First-principles data

C on Si's site next to S on C's site in 4H-SiC (P63mc) (in its lowest form at each charge) was studied in DFT-r2SCAN (remark: not checked against measurements), where its minimum principal component of the elastic dipole tensor, charge state +1, Fermi level at the valence band maximum (positive for expansion) equals -5.8 eV, its elastic dipole P_mid (intermediate eigenvalue, positive for outward expansion of the crystal), charge +1, EF = VBM equals -0.4 eV and its maximum eigenvalue of the elastic dipole tensor Pij for q = +1 and EF = E_VBM (positive = expansive) equals 15.1 eV. A surface Al atom (bonded to 4 N, and to W of the adsorbate; 1.1 Å below the adsorbate-free surface's top heavy atom) beside reacted W(NtBu)2(NMe2)2 (split into C10H24N3W (on Al and N) and C2H6N (on Al)) on clean AlN(10-10) (coverage 0.59 per nm²) was studied in r²SCAN ΔSCF on r²SCAN+rVV10 geometries (remark: its lab check passed, but had no case like this; other products may be lower), where its Al 2p3/2 BE shift from the substrate signal equals 0.15 eV, its Al 2p3/2 core-level shift excluding final-state screening, relative to the same line of the substrate equals 0.24 eV and its final-state (screening) contribution to the Al 2p3/2 binding energy shift from the substrate line equals -0.09 eV. A surface N atom (bonded to 2 H and Si, and to Zr of the adsorbate; 0.2 Å above the adsorbate-free surface's top heavy atom) beside the adsorbed product of the step N-H* + Zr(NEtMe)4 → N-Zr(NEtMe)3* + HNEtMe on β-Si3N4(0001) with 6.0 NH2 and 6.0 NH per nm² (coverage 0.67 per nm²) was studied in HSE06 ΔSCF on r²SCAN+rVV10 geometries (remark: its lab check passed, but had no case like this; the product may have lower forms), where its BE(N 1s) relative to E_vac of the surface prior to adsorption (single-line experimental calibration) equals 402.54 eV and its N 1s BE shift from the substrate signal equals 2.10 eV. The band of the rock of CH3 bonded to C (mixed with the C-C stretch of CH3 bonded to C; wag of CH2 bonded to C and three Mo; the 3rd highest in wavenumber of 5 such; one mode per cell) at the reacting site after the step ZnEt2 → ZnEt* + Et* on Mo(110) with no preadsorbed species (1.1 nm² cell) was studied in rev-vdW-DF2 (remark: not checked against measurements; the product may have lower forms), where its infrared intensity I⊥ (per cell, field perpendicular to the surface plane) equals 0.0 km/mol. Within LAK on r²SCAN geometries, BN in the cubic F-43m structure with 6.25% of the B atoms replaced by Be (5.3×10²¹ cm⁻³) (periodic array of neutral dopants, at the undoped r2SCAN lattice, no spin-orbit coupling) (remark: not checked against measurements) is found to have a host-core-aligned shift of the valence band maximum (VBM) with doping of 0.206 eV, a Bloch spectral weight of the VB edge of 95 %, a VBM weight on Be of 2.5 %, a ΔEC on doping (host-core aligned) of 0.202 eV, a retained spectral weight at the conduction band minimum (CBM) of 99 % and a fraction of the conduction band edge state on beryllium of 3.1 %. Within PBEsol (partly with r²SCAN force constants) + T-matrix and Boltzmann transport, a Sb dopant on a Ga site in wurtzite GaN (charge +1, 1 unpaired electron, no free-carrier scattering, averaged over directions) (remark: the same calculation in r2SCAN missed its lab check on dopants that give free carriers; the defect's scattering is probably a little low; leaves out scattering by the defect's spin or reorientation) is found to have a phonon thermal conductivity at 300 K and a defect density of 1 × 10¹⁷ cm⁻³ of 223 W/m·K, a κL at 300 K with 1 × 10¹⁸ defects/cm³ of 211 W/m·K, a κ_lat(300 K) at a defect concentration of 1×10¹⁹ cm⁻³ of 165 W/m·K and a lattice heat conductivity for 1 × 10²⁰ defects per cubic centimetre at 300 K of 79.5 W/m·K. Within HISS, an O vacancy with added 2 F near the interface of amorphous Al2O3 on monolayer MoS2 (1.5 Å into the amorphous Al2O3 from interface 1) (remark: one site in one model; not checked against measurements) is found to have an EB (positive = exothermic binding) from 2 atomic F, same charge 0 on both sides of the reaction of 12.58 eV. V_Si + 3 H near the Si4O5N2/Si(001) interface (3.4 Å into the Si from interface 1) was studied in TASK (remark: one site in one model; shallow levels aren't counted), where its preferred charge state for a Fermi level at the Si valence-band edge equals 0.00 e and its stable charge state at the Si CBM equals -1 e. Within PBEsol ΔSCF on r²SCAN+rVV10 geometries, a Si atom (in SiH2; bonded to 2 H, and to 2 O of the surface) of the adsorbed product of the step SiH3* → SiH2* + H* (earlier: SiH3(NiPr2) dissociates at its bond to NiPr2) on pristine (101) facet of anatase TiO2 (coverage 0.86 per nm²) (remark: not checked against measurements; the product may have lower forms) is found to have a Si 2p3/2 BE shift from the gas-phase SiH3(NiPr2) value for Si with bonds to 3 H and N of 0.45 eV. A C atom (bonded to H, 2 C and Mg; one of 5 alike) of intact adsorbed MgCp2 on hydroxylated m-ZrO2(-111) slab with 4.5 bridge-bonded OH per nm² of surface (coverage 0.75 per nm²) was studied in r²SCAN+rVV10 (remark: partly dissociated, with a bond stretched by over 18%; a bond of the surface opens), where its length of the C–H bond equals 1.08 angstrom, its smallest bond length d(C–C) equals 1.41 angstrom, its maximum C–C bond length equals 1.43 angstrom, its length of the C–Mg bond equals 2.32 angstrom and its z coordinate relative to the highest non-hydrogen atom of the slab without adsorbate equals 2.4 angstrom. Ru(Me-amd)2(CO)2 adsorbed on Ru(0001) precovered with 3.8 NH per nm² (1.59 nm² cell, Me-amd: N,N'-dimethylacetamidinate) was studied in rev-vdW-DF2, where its shortest Ru(adsorbate)–Ru(surface) bond length equals 2.75 angstrom, its shortest N–Ru bond length between adsorbate and surface equals 2.14 angstrom, its shortest C–Ru bond length between adsorbate and surface equals 1.99 angstrom, its longest C-N bond length in the adsorbate equals 1.48 angstrom, its r(C–C) within the adsorbate equals 1.51 angstrom and its longest Ru-N bond length in the adsorbate equals 2.21 angstrom. Within rev-vdW-DF2, Si2H6 adsorbed on Si-terminated Mo3Si(110) precovered with 14.8 F per nm² (1.35 nm² cell) (remark: this method missed its lab check on clean surfaces; the surface itself rearranges; the layer rearranges into a lower form than its reference; it may split as it lands; may include a further rebuilding of the surface) is found to have an energy of adsorption (negative = exothermic) of -0.30 eV. Within DFT-HSE06, In on Zn's site next to N on O's site in wurtzite ZnO (P63mc) (in its lowest form at each charge) (remark: not checked against measurements) is found to have a ΔE^f (q = 0, hydrostatic, ΔV/V0 = -1.5%) of 105 meV, a ΔE^f (q = 0, hydrostatic, ΔV/V0 = +1.5%) of -101 meV, a ΔE_form (-2% biaxial strain, (001) plane, q = 0) of 161 meV, a ΔE_form (+2% biaxial strain, (001) plane, q = 0) of -157 meV, an E_form(ε = -1%) − E_form(ε = 0), uniaxial σ ∥ [100], q = 0, lowest-energy orientation of 22 meV and an E_form(ε = +1%) − E_form(ε = 0), uniaxial σ ∥ [100], q = 0, lowest-energy orientation of -22 meV. Within rev-vdW-DF2, atomic Br adsorbed on Al-terminated Al3Ti(110) precovered with 8.6 Br per nm² (1.4 nm² cell) (remark: this method missed its lab check on clean surfaces; the surface itself rearranges; the layer rearranges into a lower form than its reference; an adsorbed state may be short-lived; the layer has a lower arrangement that the search missed; may include a further rebuilding of the surface) is found to have an energy of adsorption (negative = exothermic) of -1.69 eV and a shift in adsorption energy vs. the clean surface (positive if weaker) of 1.53 eV. The band of the O-H stretch of hydrogen-bonded OH bonded to Si (one mode per cell) at the reacting site after the step O-HfCl3* + MeOH → O-HfCl2(OMe)* + HCl (earlier: HfCl4 binds at O-H and loses Cl as HCl) on α-cristobalite SiO2(101) with 4.9 single silanols per nm² (1.6 nm² cell) was studied in DFT-PBEsol (remark: such values missed their lab check in r2SCAN+rVV10; the product may have lower forms), where its harmonic wavenumber equals 3159 cm⁻¹. Within HSE06 ΔSCF on r²SCAN+rVV10 geometries, a C atom (in C8H25HfN4; bonded to 3 H and N; one of 8 alike) of reacted Hf(NMe2)4 (turned into C8H25HfN4 (with H from the slab, on N and O)) on aminated monoclinic HfO2(001) with 3.8 × 10¹⁴ cm⁻² bridging NH2 and 3.8 × 10¹⁴ cm⁻² bridging OH (coverage 0.95 per nm²) (remark: not checked against measurements; the surface is metastable, as it has a lower form; other products may be lower) is found to have a C 1s CLS referenced to C bonded to 3 H and N in free Hf(NMe2)4, average of 8 like atoms of -1.32 eV. K on Be's site in wurtzite BeO (P63mc) was studied in DFT-HSE06 (remark: the host's gap may be too narrow; not checked against measurements), where its donor level (+/0) above Ev equals 0.95 eV, its donor ionization energy (+/0) equals 8.62 eV, its acceptor ionization energy (0/-) equals 1.61 eV and its acceptor level (0/-) below Ec equals 7.95 eV. Within transition-state theory with Eckart tunneling on PBE0-D3(BJ)//ωB97X-D3(BJ) (ωB97X-V for some structures), the gas-phase protolysis Ni(acac)2 + HCOOH → Ni(HCOO)(acac) + Hacac (Hacac: acetylacetone (enol), acac: acetylacetonate) (remark: the same calculation in ωB97M-V missed its lab check on rates; a ground state's spin is unsure; overstated, as the saddle lies below the reactants; another path may be far faster) is found to have a log10 rate constant (cm3 molecule-1 s-1, 100 °C, high-P limit) of -16.2, a log10 rate constant (cm3 molecule-1 s-1, 200 °C, high-P limit) of -15.9, a log10 rate constant (cm3 molecule-1 s-1, 300 °C, high-P limit) of -15.8 and a log10 rate constant (cm3 molecule-1 s-1, 400 °C, high-P limit) of -15.6. the reaction AlH(N(CH3)2)* → AlH* + N(CH3)2* on Al/Cu-terminated θ-CuAl2(101) was studied in rev-vdW-DF2 (remark: this method missed its lab check), where its forward activation barrier from the adsorbed reactant equals 0.95 eV. A free-standing 1.02 nm diameter [10-10] nanowire of Ti (P63/mmc) (24 atoms per repeat, 300 K, current along the wire) was studied in DFT-r2SCAN (remark: not checked against measurements; magnetic here, unlike the bulk, perhaps spuriously; a lower magnetic state may have been missed), where its ballistic conductance equals 2.60 G₀, its area-normalized ballistic conductance equals 0.246 ×10¹⁵ S/m², its ballistic conductance per unit area normalised by its bulk value equals 0.414, its conductivity normalised by its bulk value at the same constant τ equals 0.235 and its fraction of the ballistic conductance carried by the more conductive spin channel equals 50 %. orthorhombic Ca1 In4 Ni1 (Cmcm) was studied in RPBE (remark: not checked against measurements), where its ballistic conductance per unit area across the (111) plane equals 0.492 ×10¹⁵ S/m² and its ⟨G/A⟩ in the ballistic limit, averaged over all plane normals equals 0.457 ×10¹⁵ S/m². the entrance-channel complex of the gas-phase Ga(CH3)3 + CH3SH → Ga(CH3S)(CH3)2 + CH4 protolysis (singlet) was studied in ωB97X-D3(BJ), where its entropy relative to the separated reactants at 298 K and 1 bar equals -148.8 J/(mol K) and its q_Hirshfeld (first reactant fragment) equals -0.25 e. Within rev-vdW-DF2, IrO3 adsorbed on Ir(100) (remark: this method missed its lab check on binding energies; some starts fell apart, so it may be short-lived) is found to have a harmonic ΔG_ads at 200 °C, 10 Pa of -2.47 eV, a harmonic ΔG_ads at 300 °C, 10 Pa of -2.18 eV and a harmonic ΔG_ads at 400 °C, 10 Pa of -1.89 eV. An O atom (bonded to 2 In and 2 Ga; 2.64 Å from the defect) at an O vacancy (charge +2; the missing O was bonded to 3 In and 1 Ga; nearest metals In at 2.3 Å, In at 2.3 Å, Ga at 2.5 Å, In at 2.9 Å and Ga at 3.6 Å) in amorphous In-Ga oxide (In:Ga = 1:2) was studied in LAK on r²SCAN geometries (remark: such values missed their lab check; a learned potential made the glass; includes a lasting rearrangement of the glass), where its C_Q(¹⁷O) equals 0.80 MHz.